Y2In3AlN6 (Pmm2), at 4 GPa; PBEsol; mean atomic volume: 12.3 Å³ per atom
tetragonal Al$_2$PSb (P$\bar{4}$m2), ε_[100] = -1.2%, uniaxial; PBE+D3; mean atomic volume: 24.6 Å³ per atom
orthorhombic CoCs$_2$S$_2$ (Ibam); PBEsol (remark: doubtful); highest spin magnetic moment among all atomic sites: 2.156 μ_B
Cu4SnAs10 (R3m); LDA; mean atomic volume: 20.6 Å³ per atom
monoclinic CdMgO$_3$Zn (Cm), -3% equibiaxial strain in (001); PBE; mean atomic volume: 13.3 Å³ per atom
CdTe (P6422), +2% uniaxial strain along [0001], other dimensions held; Stillinger-Weber (force field); strain energy: 1.699 meV atom⁻¹; uniaxial stress (+ tensile, − compressive): 0.870 GPa
trigonal S$_5$Se$_3$Zn$_8$ (P3m1), ε_[1$\bar{1}$00] = -1%, uniaxial; r2SCAN; electron effective mass: 0.17 m₀
hexagonal Ag$_3$Cd (P6$_3$/mmc), ε_[0001] = -1.5%, uniaxial; PBEsol; mean strain normal to the load axis: 0.498 %
Hf3ZrO8 (Amm2), +1.6% uniaxial strain along [100], other dimensions held; r2SCAN+rVV10 (remark: doubtful); harmonic average of the effective mass of holes over crystal directions: 1.671 m₀
rhombohedral GeN$_2$Sn (R$\bar{3}$m); SevenNet-l3i5 (machine-learned potential) (remark: without LO-TO splitting); highest Γ-point phonon frequency: 547 cm⁻¹
hexagonal GaInO$_6$Y$_2$ (P$\bar{6}$m2), -2% equibiaxial strain in (0001); PBE0@PBE; calculated bandgap: 4.64 eV
tetragonal Mg$_2$SSe (P$\bar{4}$m2), -1% equibiaxial strain in (001); MACE-MPA-0+D3(BJ) (machine-learned potential); mean atomic volume: 24.2 Å³ per atom